First-principles data

At the WC level, VWO4 in Pc shows a magnetic moment of 0.19 Bohr magnetons per atom. According to WC, the (110) surface of Fe2PtNi in Pmmm (8.5 Å film) has a magnetic moment of 1.66 Bohr magnetons per atom. According to PBEsol, Ba2CoNiO5 in P4/mmm has a magnetic moment of 0.50 Bohr magnetons per atom. According to PBE, L10 NiPd in P4/mmm has a magnetic moment of 0.55 Bohr magnetons per atom. According to PBEsol, SrEuGe4 in I-4m2 has a magnetic moment of 1.13 Bohr magnetons per atom. According to PBEsol, Co3NiPtCu3Al8 in Pmm2 has a magnetic moment of 0.05 Bohr magnetons per atom. According to PBE, CdGeFe4O8 in F-43m has a magnetic moment of 1.29 Bohr magnetons per atom. According to LDA (VWN)+U, a sheet of CdCl2-type CoCl2 in R-3m (1 layer) has a magnetic moment of 1.00 Bohr magnetons per atom. According to revTPSS, La4CuPtO8 in Cmmm has a magnetic moment of 0.00 Bohr magnetons per atom. At the PBEsol level, RuCoAl in I4mm shows a magnetic moment of 0.68 Bohr magnetons per atom. According to PBE, SrCaCrReO6 in F-43m (remark: doubtful) has a magnetic moment of 0.10 Bohr magnetons per atom. According to PBE, a (010) slab of TiSi (about 7 Å thick, with Cu for the outermost Si) has a magnetic moment of 0.06 Bohr magnetons per atom. At the LDA level, the Na2MnN2 (11-20) surface in P-3m1 (8.9 Å film) shows a magnetic moment of 0.31 Bohr magnetons per atom. According to PBEsol, the full-Heusler MnNi2Sn (110) surface (6.3 Å film) has a magnetic moment of 1.10 Bohr magnetons per atom. According to LDA, the L10 NiFe (110) surface (3.5 Å film) has a magnetic moment of 1.76 Bohr magnetons per atom. At the rSCAN level, NiIr3 in Pm-3m shows a magnetic moment of 0.56 Bohr magnetons per atom.